[r²SCANh] W2O5I2 (C2/c): computed Eg^dir = 1.09 eV, computed E_gap with SO coupling = 0.83 eV, energy above the convex hull of competing phases = 14 meV/atom
[r²SCAN+U] CuVF4 (P1): heat of formation = -2.55 eV/atom
[DFT-r2SCAN] CaPd2O2(SeO4) (Pnma): V/N = 14.4 Å³ per atom
[DFT-r2SCAN] ordered Sn0.5Ge0.5 (Pmma): total magnetic moment per atom = 0.00 μB/atom
[DFT-PBEsol] TaCoAs2(101) slab (Pnma), ISPIN = 1: electron work function = 4.38 eV
[DFT-r2SCAN] Sc2GaO4 (C2/c): V/N = 13.2 Å³ per atom
[r²SCAN+rVV10] KTlBr4 (P212121), (010) surface: surface energy = 0.23 J/m²
[r²SCAN+U] La2CuTcO6 (P21/c): density = 7.00 g/cm3, energy above the convex hull of competing phases = 27 meV/atom
[DFT-r2SCAN] YZr2Se (P4/nmm): V/N = 24.2 Å³ per atom
[r²SCAN+U] Ni2In4O9 (Cmcm): density = 6.73 g/cm3, energy above the convex hull of competing phases = 123 meV/atom
[DFT-r2SCAN] Zr2TiBi (I4/mcm): heat of formation = -0.32 eV/atom
[DFT-r2SCAN] Y3TiPd12(110) slab (Im-3m): surface energy = 1.70 J/m²